[r2SCAN] gallium zinc oxide (amorphous, 1 Ga per 5 Zn), Zn atom (bonded to 4 O; 3.96 Å from the defect) (the higher in shift of 2 such) at an O vacancy (charge +2; the missing O was bonded to 1 Ga and 3 Zn; nearest metals Zn at 2.3 Å, Zn at 2.4 Å, Zn at 2.5 Å, Ga at 3.1 Å and Zn at 3.4 Å) (remark: not checked against measurements; a learned potential made the glass; includes a lasting rearrangement of the glass; without the cell's charged background, about 0.2 eV higher per unit of positive charge; with the core hole its sign may differ): initial-state ΔBE(Zn 1s) vs. the Zn mean in the defect-free film = 0.08 eV, Zn 1s binding energy shift without final-state effects, relative to the same atom in the absence of the defect = -0.07 eV
[a mean-field microkinetic model on r²SCAN+rVV10//rev-vdW-DF2 (worse than guessing on published processes)] thermal ALD cycle Mo(C6H6)2 / purge / O3 / purge for Mo on Mo(111), doses: 10 Pa for 2 s then 100 Pa for 10 s, with 5 s purges (remark: this model missed its lab check; the growth of metal is probably false, as such processes give oxides; the model has no sink for the precursor's carbon, so any that stays limits growth; saturation is unsure, as dense layers rebuild the surface): minimum ALD-window substrate temperature (50–400 °C scanned) = 350 °C
[r2SCAN] W (Im-3m, cubic), ordered Ag-for-W substitution (1 per 16 W sites), neutral W15Ag supercell, space group Pm-3m, uniaxial tension along [100], transverse stresses relaxed: volume change at 1% tensile strain = 0.4 %, volume change at 2.5% tensile strain = 1.0 %, volume change at 5% tensile strain = 1.9 %, volume change at 7.5% tensile strain = 2.8 %, volume change at 10% tensile strain = 3.3 %, volume change at 12.5% tensile strain = 3.7 %
[r²SCAN+rVV10] clean GaN(10-10) surface with one substitutional magnesium atom at the nearest like top-layer site not directly bonded to the reacting site, reaction NH3(g) → NH2* + H* (dissociative adsorption; NH2 goes to the Ga atom and H to the N atom) at two bonded surface atoms (bare Ga and bare N), lateral cell area of 1.32 nm²: d(N–Ga) at the TS (bond formed) = 2.00 Å, d(H–N) at the TS (bond formed) = 1.39 Å, TS bond length of the N–H bond that is cleaved = 1.27 Å, lower limit of the transition-state imaginary frequency = 1355 1/cm
[optB88-vdW//rev-vdW-DF2] abstraction of one CH3CH(CH2)CH3 ligand from Al(CH3CH(CH2)CH3)3Cl* by RuCl(CO)3* to yield Al(CH3CH(CH2)CH3)2Cl* and Ru(CH3CH(CH2)CH3)Cl(CO)3* on Al/Ru-terminated RuAl(110) (remark: this method puts whole depositions too far uphill; a ligand is bound by another atom than usual): reaction energy E_rxn, non-interacting separate adsorbates = -0.93 eV
[RPBE//rev-vdW-DF2] the reaction SiHCl3* → SiCl3* + H* on Ru/Si-terminated CsCl-type RuSi(110) precovered with 14.4 Si per nm², 0.97 nm² cell: transition-state energy referenced to the vapour-phase reactant = 1.23 eV
[ωB97M-V//ωB97X-D3(BJ)] gas-phase dissociative electron attachment e⁻ + IrCp(vtms) → Ir(vtms)⁻ + Cp, vtms: vinyltrimethylsilane (remark: not checked against measurements): minimum energy thermochemically required for the reaction at 0 K = 3.51 eV
[PBEsol] antipolar orthorhombic (Pbca) ZrO2 with La on 6.25% of the cation sites and Ta on 6.25% of the cation sites, clamped to the polar phase's (001) plane at +2% biaxial strain, in its own lowest orientation, one quasi-random Zr28La2Ta2O64 cell (remark: not checked against measurements): ΔE relative to the polar Pca2_1 film = -12.9 meV per formula unit
[r2SCAN] InGaZnO4 (amorphous), O atom (bonded to 3 In and 1 Ga; 3.40 Å from the defect) at an O vacancy with one H 3.5 Å away (charge -1; as H on metal; the missing O was bonded to 3 In and 1 Ga; the metals nearest to the vacant site are In at 1.6 Å, In at 1.8 Å, In at 2.2 Å, Zn at 3.5 Å and Ga at 3.6 Å) (remark: not checked against measurements; a learned potential made the glass; metals trap two of the electrons, and in HSE06 such forms are almost never as stable as charge +1; without the cell's charged background, about 0.2 eV higher per unit of positive charge; with the core hole its sign may differ): initial-state ΔBE(O 1s) vs. the O mean in the defect-free film = 0.30 eV, O 1s binding energy shift without final-state effects, relative to the same atom in the absence of the defect = 0.05 eV
[rev-vdW-DF2] CHC(ads) → C2(ads) + H(ads) on Ru(10-15) at an O precoverage of 8.9 nm⁻², lateral cell area: 1.35 nm² (remark: this method missed its lab check on clean surfaces' barriers; the layer rearranges into a higher form than its reference, and a lower one may exist; the search may have missed a lower arrangement of the layer): activation energy from the adsorbed reactant = 0.88 eV, reverse activation energy relative to the separately adsorbed products = 0.18 eV, transition-state destabilization relative to the clean surface, both energies referenced to the gas (positive = less stable) = 1.22 eV
[TASK on r²SCAN geometries] rutile GeO2 (P42/mnm) with Zr/(Zr+Ge) = 6.25% (2.2×10²¹ cm⁻³), periodic dopants in the neutral charge state, lattice vectors of the r2SCAN-relaxed undoped host, spin-orbit effects omitted (remark: not checked against measurements): number of free charge carriers in the host bands per impurity atom = 0.00
[r²SCAN on HSE06 geometries] alpha-quartz SiO2 (P3221, trigonal), point defect Re_{Si}, charge 0, spin 1/2, about C2 symmetry, nucleus: O with 2 Si at 1.61 Å, 3.89 Å from the atom with the most spin, mean of 2 alike (remark: in a test radical the isotropic part was over 25% off the all-electron value): ¹⁷O isotropic hyperfine coupling constant = -0.54 MHz, electron–nuclear dipolar coupling constant T for ¹⁷O (A∥ = A_iso + 2T) = -0.31 MHz